DFT results

W2Mo4Co3Ru [Amm2]; r2SCAN+rVV10; cell volume per atom: 14.0 Å³/atom
CsYIn2Br6 [R3]; DFT (PBEsol); second-order elastic constant C33: 12.79 GPa; second-order elastic constant C44: 4.54 GPa; Voigt-Reuss-Hill Poisson ratio ν_VRH: 0.427; polycrystalline P-wave velocity: 1.982 km s⁻¹; transverse wave speed cT in a polycrystalline solid: 0.705 km s⁻¹; Debye temperature (elastic): 70.13 K